Computed values

At the DFT (r2SCAN) level, a-InGaZnO4 with interstitial H (charge state -1, OH group bound to Ga (1.91 Å) and In (2.21 Å) through O, H···O distance to the next O 2.08 Å) (remark: a learned potential made the glass; this method's wavenumbers just missed their lab check) shows a harmonic O-H stretch wavenumber of 3569 cm-1, a O-H bond length of 0.974 Å and a Bader charge of H of 0.61 e.
At the DFT (r2SCAN) level, H interstitial in 1:4:1 (In:Ga:Zn) amorphous In-Ga-Zn oxide (q = -1, O–H group with O–Ga = 1.84, 2.06 Å and H···O = 1.51 Å to the next O) (remark: a learned potential made the glass; this method's wavenumbers just missed their lab check) shows a harmonic O-H stretch wavenumber of 2606 cm-1, a O-H bond length of 1.022 Å and a Bader charge of H of 0.65 e.